{"compound": "silver metasilicate", "space_group": "#59", "measured": "Ag2SiO3 (orthorhombic, P212121): density = 6070 kg/m³", "method": "PBEsol", "mass density [g cm⁻³]": 6.408, "mean nearest-neighbour distance [Å]": 1.830, "lattice parameter along the a axis [Å]": 2.898, "cell parameter along the b axis [Å]": 10.71, "lattice constant c [Å]": 4.874, "average of the 3 shortest interatomic distances from the Si site [Å]": 1.648}
{"compound": "Sn2CO6", "space_group": "#21", "method": "HSE06", "calculated E_g [eV]": 3.28}
{"compound": "HfTi2O6", "space_group": "#5", "method": "SevenNet-0 (machine-learned potential)", "average volume per atom [A^3/atom]": 20.7}
{"compound": "zirconium disulfide", "system": "atomically thin sheet, uniaxially strained by +0.75% along a shortest lattice vector", "method": "LDA", "ionization potential [eV]": 6.55}
{"compound": "ordered Ge0.5Si0.5O2", "space_group": "#14", "system": "-0.5% [010] uniaxial strain", "method": "HSE06@PBE", "calculated smallest direct gap [eV]": 4.975}
{"compound": "CaPbHfTiO6", "space_group": "#82", "method": "revPBE", "calculated E_g [eV]": 2.62}
{"compound": "SnSi5C6", "space_group": "#156", "method": "PBE", "average volume per atom [A^3/atom]": 11.4}
{"compound": "AlB7N8", "space_group": "Cm", "method": "HSE06@PBE", "calculated E_g [eV]": 3.25}
{"compound": "SnGeBi4Se8", "system": "sheet, +1.2% biaxial strain in its plane", "method": "r2SCAN", "mean nearest-neighbour distance [Å]": 2.833, "vertical distance between the top and bottom atoms [Å]": 10.77, "shortest center-to-vertex distance in the Bi coordination polyhedron [Å]": 2.849, "longest Bi bond length in the first coordination shell [Å]": 3.102}
{"compound": "ordered MoS1.5Se0.5", "system": "atomically thin sheet, -2.4% equibiaxial in-plane strain", "method": "PBEsol", "remark": "doubtful", "CBM depth below vacuum [eV]": 4.19}
{"compound": "WTaTe4", "space_group": "#187", "method": "LDA", "D(E) averaged from about 0.2 eV below to about 0.2 eV above E_F [states/eV per atom]": 0.539}
{"compound": "MoSSe", "system": "atomically thin sheet, uniaxial strain ε_yy = +0.5%, y in-plane and ⊥ shortest lattice vector", "method": "PBE", "calculated E_g [eV]": 1.68}
{"compound": "Ge9C", "space_group": "#8", "method": "PET-MAD-S 1.6 (machine-learned potential)", "remark": "without LO-TO splitting", "maximum zone-center phonon frequency (no LO-TO splitting) [cm^-1]": 602}
{"compound": "AgAuY2O4", "space_group": "#187", "method": "revPBE", "remark": "doubtful", "directional harmonic mean hole mass ⟨1/m_h*⟩⁻¹ [m₀]": 0.789}
{"compound": "ordered MgSe0.75Te0.25", "space_group": "#156", "method": "r2SCAN", "E_form [eV per atom]": -1.35}
{"compound": "Al2CS", "space_group": "#156", "system": "under biaxial strain of -1.6% in the (11-20) plane", "method": "PBEsol", "average volume per atom [A^3/atom]": 15.0}
{"compound": "Co2NiSi6", "space_group": "#139", "system": "+2.4% biaxial strain parallel to (001), zero out-of-plane strain", "method": "PBE", "mean nearest-neighbour distance [Å]": 2.351, "shortest center-to-vertex distance in the Ni coordination polyhedron [Å]": 2.383, "longest Ni bond length in the first coordination shell [Å]": 2.383}
{"compound": "ordered Sn0.25Si0.25Ge0.5", "space_group": "#115", "method": "r2SCAN", "remark": "without LO-TO splitting", "maximum zone-center phonon frequency (no LO-TO splitting) [cm^-1]": 386}
{"compound": "ordered InGa0.5Al0.5S3", "space_group": "#8", "method": "PBE+D3", "effective mass of electrons [m₀]": 0.17}
{"compound": "SiGe", "space_group": "P2/c", "system": "+3% biaxial strain in the (001) plane", "method": "PET-MAD-S 1.6 (machine-learned potential)", "average volume per atom [A^3/atom]": 17.6}
{"compound": "TiWO5", "space_group": "#31", "method": "PET-OMat-S (machine-learned potential)", "average volume per atom [A^3/atom]": 13.6}
{"compound": "wurtzite magnesium selenide", "space_group": "#186", "method": "MACE-MPA-0+D3(BJ) (machine-learned potential)", "polycrystalline shear modulus in the Voigt-Reuss-Hill approximation [GPa]": 16.34, "polycrystalline Young's modulus (Hill) [GPa]": 44.25, "stiffness matrix element C11 [GPa]": 74.50, "stiffness matrix element C12 [GPa]": 43.72, "stiffness matrix element C13 [GPa]": 36.20, "stiffness matrix element C33 [GPa]": 74.94}
{"compound": "Ca2TiCrO6", "space_group": "#123", "system": "at a pressure of 12 GPa", "method": "r2SCAN", "D(E) averaged from about 0.2 eV below to about 0.2 eV above E_F [states/eV per atom]": 0.371, "spin polarisation near the Fermi level [%]": 100, "largest atomic spin magnetic moment [Bohr magnetons]": 1.801}
{"compound": "Y2BiP3", "space_group": "#187", "method": "r2SCAN", "remark": "doubtful", "D(E) averaged from about 0.2 eV below to about 0.2 eV above E_F [states/eV per atom]": 0.099}